Calculations on the Be + Ru system (two neutral atoms in free space) (lowest state found, head-on (180° c.m. scattering), c.m. energies) with scalar-relativistic MP2 (remark: not checked against measurements) yield a minimum internuclear distance at a collision energy of 1000 eV of 0.3545 angstrom and a minimum internuclear distance at a collision energy of 3000 eV of 0.2156 angstrom.
Calculations on the Se + Zr system (two neutral atoms in free space) (lowest state found, head-on (180° c.m. scattering), c.m. energies) with scalar-relativistic CCSD(T) (remark: not checked against measurements; less sure, as one determinant describes the pair poorly) yield a minimum internuclear distance at a collision energy of 100 eV of 1.128 angstrom.
Calculations on the H + Pb system (two neutral atoms in free space) (lowest state found, head-on (180° c.m. scattering), c.m. energies) with scalar-relativistic ωB97M-V (remark: not checked against measurements; lacks spin-orbit coupling, which matters here) yield a minimum internuclear distance at a collision energy of 1 eV of 1.278 angstrom, a minimum internuclear distance at a collision energy of 3 eV of 1.191 angstrom, a minimum internuclear distance at a collision energy of 10 eV of 1.018 angstrom, a minimum internuclear distance at a collision energy of 30 eV of 0.805 angstrom and a minimum internuclear distance at a collision energy of 100 eV of 0.567 angstrom.
Calculations on the Tc + Pd system (two neutral atoms in free space) (lowest state found, head-on (180° c.m. scattering), c.m. energies) with scalar-relativistic PBE0 (remark: not checked against measurements) yield a minimum internuclear distance at a collision energy of 1000 eV of 0.690 angstrom and a minimum internuclear distance at a collision energy of 3000 eV of 0.4909 angstrom.
With scalar-relativistic Hartree-Fock, we obtain for the Ge + Xe system (two neutral atoms in free space) (lowest state found, head-on (180° c.m. scattering), c.m. energies) (remark: not checked against measurements) a minimum internuclear distance at a collision energy of 1 eV of 2.550 angstrom, a minimum internuclear distance at a collision energy of 3 eV of 2.209 angstrom, a minimum internuclear distance at a collision energy of 10 eV of 1.847 angstrom, a minimum internuclear distance at a collision energy of 30 eV of 1.525 angstrom, a minimum internuclear distance at a collision energy of 100 eV of 1.183 angstrom and a minimum internuclear distance at a collision energy of 300 eV of 0.914 angstrom.
With scalar-relativistic Hartree-Fock, we obtain for the Fe + Au system (two neutral atoms in free space) (lowest state found, head-on (180° c.m. scattering), c.m. energies) (remark: not checked against measurements) a minimum internuclear distance at a collision energy of 1000 eV of 0.652 angstrom and a minimum internuclear distance at a collision energy of 3000 eV of 0.4743 angstrom.
With scalar-relativistic ωB97M-V, we obtain for the Ge + Nb system (two neutral atoms in free space) (lowest state found, head-on (180° c.m. scattering), c.m. energies) (remark: not checked against measurements) a minimum internuclear distance at a collision energy of 1000 eV of 0.616 angstrom and a minimum internuclear distance at a collision energy of 3000 eV of 0.4385 angstrom.
Calculations on the N + Tl system (two neutral atoms in free space) (lowest state found, head-on (180° c.m. scattering), c.m. energies) with scalar-relativistic PBE0 (remark: not checked against measurements) yield a minimum internuclear distance at a collision energy of 300 eV of 0.693 angstrom, a minimum internuclear distance at a collision energy of 1000 eV of 0.483 angstrom and a minimum internuclear distance at a collision energy of 3000 eV of 0.3228 angstrom.
Calculations on an isolated pair of neutral C and Mn atoms (lowest electronic state found, head-on collision, by centre-of-mass energy) with scalar-relativistic r²SCAN (remark: not checked against measurements) yield a minimum internuclear distance at a collision energy of 1 eV of 1.207 angstrom, a minimum internuclear distance at a collision energy of 3 eV of 1.156 angstrom, a minimum internuclear distance at a collision energy of 10 eV of 1.043 angstrom, a minimum internuclear distance at a collision energy of 30 eV of 0.889 angstrom, a minimum internuclear distance at a collision energy of 100 eV of 0.698 angstrom and a minimum internuclear distance at a collision energy of 300 eV of 0.520 angstrom.
With scalar-relativistic ωB97M-V, we obtain for the Sc + Rb system (two neutral atoms in free space) (lowest state found, head-on (180° c.m. scattering), c.m. energies) (remark: not checked against measurements) a minimum internuclear distance at a collision energy of 1 eV of 2.480 angstrom, a minimum internuclear distance at a collision energy of 3 eV of 2.105 angstrom, a minimum internuclear distance at a collision energy of 10 eV of 1.741 angstrom, a minimum internuclear distance at a collision energy of 30 eV of 1.420 angstrom, a minimum internuclear distance at a collision energy of 100 eV of 1.084 angstrom and a minimum internuclear distance at a collision energy of 300 eV of 0.815 angstrom.
With scalar-relativistic MP2, we obtain for an isolated pair of neutral Ni and Ru atoms (lowest electronic state found, head-on collision, by centre-of-mass energy) (remark: not checked against measurements; less sure, as one determinant describes the pair poorly; far from CCSD(T), as second order isn't enough) a minimum internuclear distance at a collision energy of 30 eV of 1.238 angstrom.
With scalar-relativistic PBE0, we obtain for an isolated pair of neutral Ag and Ba atoms (lowest electronic state found, head-on collision, by centre-of-mass energy) (remark: not checked against measurements) a minimum internuclear distance at a collision energy of 1 eV of 2.221 angstrom, a minimum internuclear distance at a collision energy of 3 eV of 2.053 angstrom, a minimum internuclear distance at a collision energy of 10 eV of 1.786 angstrom, a minimum internuclear distance at a collision energy of 30 eV of 1.518 angstrom, a minimum internuclear distance at a collision energy of 100 eV of 1.230 angstrom and a minimum internuclear distance at a collision energy of 300 eV of 0.987 angstrom.
With scalar-relativistic MP2, we obtain for the Y + In system (two neutral atoms in free space) (lowest state found, head-on (180° c.m. scattering), c.m. energies) (remark: not checked against measurements; less sure, as one determinant describes the pair poorly) a minimum internuclear distance at a collision energy of 1 eV of 2.301 angstrom and a minimum internuclear distance at a collision energy of 3 eV of 2.116 angstrom.
With scalar-relativistic MP2, we obtain for the Mg + Xe system (two neutral atoms in free space) (lowest state found, head-on (180° c.m. scattering), c.m. energies) (remark: not checked against measurements) a minimum internuclear distance at a collision energy of 1 eV of 2.626 angstrom, a minimum internuclear distance at a collision energy of 3 eV of 2.188 angstrom, a minimum internuclear distance at a collision energy of 10 eV of 1.775 angstrom, a minimum internuclear distance at a collision energy of 30 eV of 1.424 angstrom, a minimum internuclear distance at a collision energy of 100 eV of 1.052 angstrom and a minimum internuclear distance at a collision energy of 300 eV of 0.789 angstrom.
With scalar-relativistic PBE0, we obtain for an isolated pair of neutral Sn and Ta atoms (lowest electronic state found, head-on collision, by centre-of-mass energy) (remark: not checked against measurements) a minimum internuclear distance at a collision energy of 300 eV of 0.982 angstrom, a minimum internuclear distance at a collision energy of 1000 eV of 0.737 angstrom and a minimum internuclear distance at a collision energy of 3000 eV of 0.543 angstrom.
With scalar-relativistic MP2, we obtain for the Lu + Pt system (two neutral atoms in free space) (lowest state found, head-on (180° c.m. scattering), c.m. energies) (remark: not checked against measurements; lacks spin-orbit coupling, which matters here; far from CCSD(T), as second order isn't enough) a minimum internuclear distance at a collision energy of 1 eV of 1.732 angstrom, a minimum internuclear distance at a collision energy of 3 eV of 1.689 angstrom and a minimum internuclear distance at a collision energy of 10 eV of 1.585 angstrom.
Calculations on a neutral Os atom interacting with a second neutral Os atom in vacuum (lowest state found, head-on (180° c.m. scattering), c.m. energies) with scalar-relativistic ωB97M-V (remark: not checked against measurements) yield a minimum internuclear distance at a collision energy of 300 eV of 0.995 angstrom, a minimum internuclear distance at a collision energy of 1000 eV of 0.768 angstrom and a minimum internuclear distance at a collision energy of 3000 eV of 0.583 angstrom.
Calculations on the Ca + As system (two neutral atoms in free space) (lowest state found, head-on (180° c.m. scattering), c.m. energies) with scalar-relativistic MP2 (remark: not checked against measurements) yield a minimum internuclear distance at a collision energy of 1000 eV of 0.531 angstrom and a minimum internuclear distance at a collision energy of 3000 eV of 0.3623 angstrom.
With scalar-relativistic PBE0, we obtain for the B + K system (two neutral atoms in free space) (lowest state found, head-on (180° c.m. scattering), c.m. energies) (remark: not checked against measurements) a minimum internuclear distance at a collision energy of 1 eV of 1.829 angstrom, a minimum internuclear distance at a collision energy of 3 eV of 1.598 angstrom, a minimum internuclear distance at a collision energy of 10 eV of 1.254 angstrom, a minimum internuclear distance at a collision energy of 30 eV of 0.989 angstrom, a minimum internuclear distance at a collision energy of 100 eV of 0.731 angstrom and a minimum internuclear distance at a collision energy of 300 eV of 0.4899 angstrom.
Calculations on the B + Nb system (two neutral atoms in free space) (lowest state found, head-on (180° c.m. scattering), c.m. energies) with scalar-relativistic Hartree-Fock (remark: not checked against measurements) yield a minimum internuclear distance at a collision energy of 3 eV of 1.499 angstrom, a minimum internuclear distance at a collision energy of 10 eV of 1.265 angstrom, a minimum internuclear distance at a collision energy of 30 eV of 1.043 angstrom, a minimum internuclear distance at a collision energy of 100 eV of 0.800 angstrom, a minimum internuclear distance at a collision energy of 300 eV of 0.580 angstrom and a minimum internuclear distance at a collision energy of 1000 eV of 0.3783 angstrom.
With scalar-relativistic r²SCAN, we obtain for the Rb + Y system (two neutral atoms in free space) (lowest state found, head-on (180° c.m. scattering), c.m. energies) (remark: not checked against measurements) a minimum internuclear distance at a collision energy of 1 eV of 2.509 angstrom, a minimum internuclear distance at a collision energy of 3 eV of 2.210 angstrom, a minimum internuclear distance at a collision energy of 10 eV of 1.858 angstrom, a minimum internuclear distance at a collision energy of 30 eV of 1.531 angstrom, a minimum internuclear distance at a collision energy of 100 eV of 1.191 angstrom and a minimum internuclear distance at a collision energy of 300 eV of 0.901 angstrom.
With scalar-relativistic ωB97M-V, we obtain for the Ne + Te system (two neutral atoms in free space) (lowest state found, head-on (180° c.m. scattering), c.m. energies) (remark: not checked against measurements) a minimum internuclear distance at a collision energy of 1000 eV of 0.502 angstrom and a minimum internuclear distance at a collision energy of 3000 eV of 0.3333 angstrom.
With scalar-relativistic r²SCAN, we obtain for an isolated pair of neutral B and Tl atoms (lowest electronic state found, head-on collision, by centre-of-mass energy) (remark: not checked against measurements; lacks spin-orbit coupling, which matters here) a minimum internuclear distance at a collision energy of 1 eV of 1.669 angstrom, a minimum internuclear distance at a collision energy of 3 eV of 1.562 angstrom, a minimum internuclear distance at a collision energy of 10 eV of 1.364 angstrom, a minimum internuclear distance at a collision energy of 30 eV of 1.130 angstrom and a minimum internuclear distance at a collision energy of 100 eV of 0.865 angstrom.
With scalar-relativistic r²SCAN, we obtain for the He + W system (two neutral atoms in free space) (lowest state found, head-on (180° c.m. scattering), c.m. energies) (remark: not checked against measurements; lacks spin-orbit coupling, which matters here) a minimum internuclear distance at a collision energy of 1 eV of 1.809 angstrom, a minimum internuclear distance at a collision energy of 3 eV of 1.476 angstrom, a minimum internuclear distance at a collision energy of 10 eV of 1.169 angstrom, a minimum internuclear distance at a collision energy of 30 eV of 0.924 angstrom and a minimum internuclear distance at a collision energy of 100 eV of 0.668 angstrom.